1. Mn3In2Si (space group Cmmm): DFT (LDA) (remark: doubtful: the cells may differ in a second way, such as a distortion that only some of them made, so their differences needn't come from the stated change) magnetic moment 1.3 μB/atom